Computed values

According to RPBE//rev-vdW-DF2, CH3C* dissociation into CH3* and C* on the Al/Ir-terminated IrAl(110) surface has a forward barrier Ea,fwd, referenced to the adsorbed reactant of 2.11 eV.

At the ωB97M-V//ωB97X-D3(BJ) level, the gas-phase dissociative electron attachment e⁻ + 1-C4F8 → CF3CFCFCF2⁻ + F (parent molecule: octafluoro-1-butene) (remark: not checked against measurements) shows a thermochemical threshold Eth(0 K) of 2.45 eV.

At the r²SCAN+rVV10 level, Ru_3 on clean TiN(100) (most stable isomer not lying flat on the surface) shows a shortest Ru-Ru distance in the cluster of 2.34 Å, a minimum distance to surface N atoms of 1.96 Å, a net Bader charge of the cluster of -0.87 e, a total Hirshfeld spin moment of the cluster of 3.2 Bohr magnetons and an adhesion energy relative to the free cluster frozen in its supported geometry (positive = bound) of 6.05 eV.

According to r²SCAN-D4//ωB97X-D3(BJ), the encounter complex of MoOCl4 and SiH2 preceding the gas-phase insertion that yields MoO(SiH2Cl)Cl3 (spin singlet) (remark: not checked against measurements) has a relative enthalpy at 298 K (vs. separated reactants) of -113.8 kJ/mol.

At the DFT-r2SCAN level, an O atom (bonded to 3 In; 3.20 Å from the defect) at an O vacancy (charge +2; the missing O was bonded to 2 In and 1 Ga; nearest metals In at 2.2 Å, Ga at 2.3 Å, In at 2.6 Å, In at 3.0 Å and Ga at 3.4 Å) in amorphous In-Ga-Zn-O (In:Ga:Zn = 3:2:1) (remark: not checked against measurements; a learned potential made the glass; without the cell's charged background, about 0.2 eV higher per unit of positive charge; with the core hole its sign may differ) shows an O 1s binding energy shift in the initial-state approximation, relative to the O mean in the pristine film of -0.38 eV and an O 1s binding energy shift in the initial-state approximation, relative to the same atom without the defect of -0.23 eV.

At the r²SCAN+rVV10 level, InCp adsorbed on α-cristobalite SiO2(101) with 4.9 single silanols per nm² (molecularly adsorbed at 0.61 per nm²) shows a minimum nonbonded C(ads)···H(surf) distance of 2.30 Å and a largest In-C bond length change upon adsorption of 0.062 Å.

According to ωB97M-V//ωB97X-D3(BJ), gaseous CoHF (name: fluorohydridocobalt) (remark: not checked against measurements; spin-contaminated) has a first adiabatic ionization energy of 10.51 eV.

According to ωB97M-V/C-PCM//B3LYP-D4, the aqueous oxidation of the Si-Si bond of Si(GeH3)2(OH)-SiH3 (a cluster model of SiGe) by peracetic acid (3 further explicit waters, etchant at 1 mol/L, multistep oxidation) (remark: this method missed its lab check) has a ΔG‡ at 25 °C (maximum rise in G from the reactants or any prior minimum) of 102.3 kJ/mol and a log10(k_Eyring/s⁻¹) per bond at 25 °C with 1 mol/L etchant of -5.1.

At the r²SCAN-D4//ωB97X-D3(BJ) level, the gas-phase dissociative electron attachment e⁻ + tBuNHNH2 → CH3C(CH2)(CH3)NHNH2 + H⁻ (parent molecule: tert-butylhydrazine) (remark: not checked against measurements) shows a thermochemical threshold Eth(0 K) of 3.39 eV.

According to r²SCAN+rVV10 on rescaled r²SCAN geometries, a He interstitial in orthorhombic NiSi (Pnma) (at 1 bar He, assuming no compound formation) (remark: not checked against measurements) has a common logarithm of the equilibrium He-to-host atom ratio in solid solution at 100 °C of -61.2, a common logarithm of the equilibrium He-to-host atom ratio in solid solution at 400 °C of -37.0 and a common logarithm of the equilibrium He-to-host atom ratio in solid solution at 800 °C of -25.8.

At the DD-r²SCAN level, a substitutional Mn impurity in diamond cubic Si (Fd-3m) (charge-state-specific ground-state geometry) shows a ΔV_rel (q = -2, EF = EV) of 5.9 Å3, a relaxation volume in charge state -2 with the Fermi level at the conduction band minimum of 11.4 Å3, a change in formation energy per unit tensile biaxial strain in the (001) plane for charge state -2 with the Fermi level at the valence band maximum of -46 meV/% and a first derivative of the defect formation energy with respect to tensile strain, [110] uniaxial stress, q = -2, Fermi level pinned at the top of the valence band of -22 meV/%.

At the scalar-relativistic ωB97M-V level, the isolated neutral F–W diatomic system (collision: head-on, energy: CM frame, electronic state: lowest found) (remark: not checked against measurements) shows a r_min at 300 eV of 0.694 Å, a r_min at 1000 eV of 0.4948 Å and a r_min at 3000 eV of 0.3381 Å.